Task: estimate the DFT-r2SCAN result for the (100) surface of NbMo2 (Fmmm) (4.8 Å film) (remark: doubtful: it includes the strain energy of another functional's geometry).
Answer: γ_surf 3.26 J/m²

Q: What does PET-OMat-S+D3(BJ) (machine-learned potential) give for monoclinic In4AlGaP3As3 (Cm)?
A: The cell volume per atom is 25.1 A^3/atom.

Task: estimate the MACE-MPA-0+D3(BJ) (machine-learned potential) result for a neutral S vacancy defect (v_S) (site 3 of 3) in trigonal Mo2S3Se (P-3m1) (vs. pure elements, 36 atoms/cell).
Answer: ΔEf 3.00 eV

Task: estimate the DFT-PBEsol result for the (010) surface of orthorhombic NbAl (Cmmm) (slab thickness = 19.3 Å).
Answer: ⟨dNN⟩ 2.769 Å, vertical distance between the film's topmost and bottommost nuclei 17.10 Å and separation of the closest pair of atoms 2.769 Å

Q: What does DFT-PBEsol give for a neutral Fe vacancy defect (v_Fe) in tetragonal KFe2As2 (I4/mmm) (cell size N_atoms = 25)?
A: The density of states within about 0.4 eV of the Fermi energy is 0.707 states/eV per atom, the spin polarization near EF is -32.69 %, the net spin magnetization integrated over the cell is 4.085 μB and the highest spin magnetic moment among all atomic sites is 1.385 μB.

Q: What does DFT-PBEsol give for Cd4S3O (Pm-3m)?
A: The elastic-constant Debye temperature TD is 313.0 K.

Q: What does DFT-r2SCAN give for a neutral O vacancy defect (v_O) (site 2 of 4) in monoclinic HfZrTi2O8 (P2) (vs. pure elements, 24 atoms/cell)?
A: The ΔEf is 6.27 eV.

Q: What does r2SCAN0 give for rhombohedral scandium aluminate (R32)?
A: The computed electronic band gap is 7.56 eV.

Q: What does LAK give for a neutral interstitial H atom (H_i) in trigonal ZrNb3C2N2 (P3m1) (vs. pure elements, 32 atoms/cell) (remark: doubtful: it includes the strain energy of another functional's geometry)?
A: The ΔEf is 0.94 eV.

Q: What does DFT-PBEsol give for the (111) surface of cubic PdRu3 (Pm-3m) (slab thickness = 13.1 Å)?
A: The γ_surf is 2.41 J/m².

Q: What does DFT-r2SCAN give for orthorhombic Ti2GaAl (Pmmm)?
A: The cell volume per atom is 15.7 A^3/atom.

Task: estimate the DFT-PBEsol result for the (010) surface of monoclinic Sn2Ge4Se3Te3 (Cm) (slab thickness = 6.3 Å).
Answer: E_vac − E_VBM 4.75 eV